First-principles data

Q: What does PBEsol give for ordered RbCl0.25Br0.75 (Pm-3m) (-1.2% uniaxial strain along [110])?
A: The theoretical band gap is 4.34 eV.

Task: estimate the PBEsol+DMFT result for α-Ti (P63/mmc).
Answer: largest persistent d-electron local moment in the paramagnet 0.119 Bohr magnetons, largest equal-time local magnetic moment of any d shell 1.677 Bohr magnetons and QP mass enhancement 1.205